Computed values

We ran r2SCAN meta-GGA on Sc2TaSn2N2 (P-6m2) and found that its shear modulus μ is 89 GPa and its E is 220 GPa.
When YHf$_5$Zr$_{10}$O$_{29}$F (P1, triclinic) is calculated with r2SCAN meta-GGA, the shear modulus μ is 84 GPa and the E is 213 GPa.
We ran r2SCAN meta-GGA on KMnS$_2$ (I$\bar{4}$2d, tetragonal) and found that its shear modulus μ is 15 GPa and its E is 40 GPa.
When SnIrTe (P2$_1$/c, monoclinic) is calculated with r2SCAN+rVV10, the shear modulus μ is 73 GPa and the E is 181 GPa.
We ran r2SCAN meta-GGA on D019 yttrium trialuminide (P6$_3$/mmc, hexagonal) and found that its shear modulus μ is 45 GPa and its E is 112 GPa.
When Ti$_3$Os$_4$Si (Im$\bar{3}$m, cubic) is calculated with r2SCAN meta-GGA, the shear modulus μ is 156 GPa and the E is 394 GPa.
We ran r2SCAN+rVV10 on NaInZrTeSe6 (C2) and found that its shear modulus μ is 17 GPa and its E is 42 GPa.
When hR24-WB3 (R-3m) is calculated with r2SCAN meta-GGA, the shear modulus μ is 254 GPa and the E is 595 GPa.
When LiAgCdSiS4 (I-4) is calculated with r2SCAN+rVV10, the shear modulus μ is 17 GPa and the E is 45 GPa.
When Sc3Hf2TiC4 (C2/m) is calculated with r2SCAN meta-GGA, the shear modulus μ is 79 GPa and the E is 195 GPa.
When Mg$_3$VO$_4$ (Pm$\bar{3}$m, cubic) is calculated with r2SCAN+U, the shear modulus μ is 128 GPa and the E is 307 GPa.
We ran r2SCAN meta-GGA on MnSn (P6/mmm, hexagonal) and found that its shear modulus μ is 48 GPa and its E is 115 GPa.
When Ag$_2$MgSnO$_4$ (C2/c, monoclinic) is calculated with r2SCAN+rVV10, the shear modulus μ is 38 GPa and the E is 105 GPa.
When TaFeGe (Pnma, orthorhombic) is calculated with r2SCAN meta-GGA, the shear modulus μ is 87 GPa and the E is 225 GPa.
When Ti$_{12}$Co$_{14}$Al$_{33}$ (R$\bar{3}$m, rhombohedral) is calculated with r2SCAN meta-GGA, the shear modulus μ is 93 GPa and the E is 231 GPa.
When AgBi$_{11}$Ta$_4$O$_{28}$ (P1, triclinic) is calculated with r2SCAN meta-GGA, the shear modulus μ is 52 GPa and the E is 132 GPa.